Calculated properties

Q: What does r2SCAN give for K7Ni2Cl4F7 (space group I4/mmm)?
A: The mass per unit volume is 2.74 g cm⁻³, the decomposition energy (negative if stable) is 35 meV atom⁻¹ and the cohesive energy per atom is 3.81 eV/atom.

Q: What does r2SCAN give for Ca2NiIrI (space group P-6m2)?
A: The mass per unit volume is 6.09 g cm⁻³, the decomposition energy (negative if stable) is -19 meV atom⁻¹, the cohesive energy per atom is 4.27 eV/atom and the DOS at the Fermi level is 0.49 per eV per atom.